formula  symmetry  system  method  result
CsCl-type indium(II) telluride  -  -  PW91  density of states within about 0.2 eV of the Fermi level 0.670 states/eV per atom; mean Fermi velocity 7.116 10⁵ m/s
orthorhombic AgCu₃Ni₂Sn₂  Amm2, #38  at 8 GPa  GGA-PBEsol  density of states within about 0.2 eV of the Fermi level 0.429 states/eV per atom
hexagonal CoMg  P-6m2, #187  -  GGA-PBE  density of states within about 0.2 eV of the Fermi level 1.266 states/eV per atom; mean Fermi velocity 2.471 10⁵ m/s; spin polarisation near the Fermi level -64.98 %; largest spin moment on one atom 1.429 μB
monoclinic GeMoSi₅W₂  Cm, #8  +3% isotropic strain within the (001) plane  GGA-PBEsol  density of states within about 0.2 eV of the Fermi level 0.141 states/eV per atom; energy relative to the unstrained cell 38.82 meV/atom; mean in-plane stress, positive in tension 14.12 GPa
Ge  Ia-3  -  DFT-LDA  density of states within about 0.2 eV of the Fermi level 0.201 states/eV per atom
RbCuVN2  P-4m2  -  GGA-PBEsol  density of states within about 0.2 eV of the Fermi level 0.433 states/eV per atom; spin polarisation near the Fermi level 39.69 %; largest spin moment on one atom 0.839 μB
NbReS3Te  P3m1  -  r²SCAN  density of states within about 0.2 eV of the Fermi level 0.591 states/eV per atom
orthorhombic Cr₂MoN₄W  Pmm2, #25  +0.75% isotropic strain within the (001) plane  GGA-PBE  density of states within about 0.2 eV of the Fermi level 0.550 states/eV per atom; spin polarisation near the Fermi level 31.26 %; largest spin moment on one atom 1.493 μB